Formula, Space group, Case, measured, Theory, Remark, Result
C4 W1 Zr3, Amm2, -, -, HSE06, -, average DOS within approximately ±0.2 eV of the Fermi level 0.356 states/eV per atom
LaAsO3, R3m, -, -, MS2, doubtful, harmonic average of the effective mass of holes over crystal directions 4.152 m_0
Kr, P6_3/mmc, at 3 GPa, "Kr (solid, Fm-3m): exciton binding energy 1.53 eV (depends on the exciton model applied); Kr (solid, Fm-3m) at ambient pressure: refractive index 1.346 (at 546.1 nm, solid at the triple point)", HSE06+BSE, -, binding energy E_bind of the lowest momentum-direct exciton 1.058 eV; spectral position of the lowest-energy bright exciton 7.880 eV; refractive index n at 589 nm with electron-hole interaction 1.651
Cs2 F5 Mo1 O1, I4mm, under biaxial strain of -3.6% in the (001) plane, -, r2SCAN+SOC, -, net spin moment 0.11 Bohr magnetons per atom
N1 Sc2, P-3m1, -, -, PBEsol, -, second-order elastic constant C13 31.71 GPa; second-order elastic constant C33 192.9 GPa; second-order elastic constant C44 3.97 GPa; polarization-averaged intraband plasma energy 3.346 eV; basal-plane Drude plasma energy ħω_p 3.601 eV; Drude ħω_p (c-axis component) 2.768 eV
H4 Pd1 Sr1, Immm, under +1.5% shear between [001] and [100], -, PBEsol, -, lowest zone-center optical phonon frequency (negative if imaginary) 109.3 cm^-1; direction-averaged optical dielectric constant 5.864; long-wavelength refractive index n∞ averaged over polarisation directions 2.422
Se3 Te1, R-3c, -, -, optB88-vdW, doubtful, average DOS within approximately ±0.2 eV of the Fermi level 0.564 states/eV per atom
P4 V1, C2/c, under biaxial strain of -1.6% in the (100) plane, -, PBEsol, -, calculated E_gap 0.00 eV